Computed values

Calculations on Ti2Pt2InSb [I-42d] with r²SCAN yield a max. longitudinal piezo coefficient e of 0.60 C/m2, a maximum longitudinal piezoelectric coefficient d_33* of 4.5 pC/N, a maximum shear piezoelectric charge constant of 7.8 pC/N, a hydrostatic charge coefficient d_h (absolute value) of 0.0 pC/N, a longitudinal piezoelectric g constant maximised over direction of 19.9 mV m/N and a max. thickness-mode k² of 0.7 %.